Computed values

Task: estimate the HSE06 result for the tellurium–gold complex (TeSi–AuSi) in Si (charge-state-specific ground-state geometry) (remark: the spin is unsure; it may have changed its form).
Answer: ε(+1/0) − E_VBM for the lowest-energy orientation under [110] uniaxial stress at -1% strain 0.483 eV